First-principles data

With r2SCAN, we obtain for NiCo3Si8 (#65) a DOS within ~0.4 eV of EF of 0.266 states/eV per atom. Calculations on Cs2NaYbI6 (#225) with mBEEF yield a mean atomic volume of 46.3 Å^3/atom. Calculations on ordered Cd0.25Hg0.75Te (#121) (-1% biaxial strain in the (100) plane) with r2SCAN yield a c-axis length of 13.01 angstrom, a density of 7.217 g/cm^3, a mean nearest-neighbour distance of 2.837 angstrom, a shortest Hg–X distance (X in the first shell) of 2.840 angstrom, a longest Hg–neighbour distance in the first coordination sphere of 2.842 angstrom and an εzz (z normal to the (100) plane) of 1.383 %. Calculations on NbW2S3Se3 (#156) with LDA (remark: doubtful: it includes the strain energy of another functional's geometry) yield a heat of formation of -0.88 eV/atom.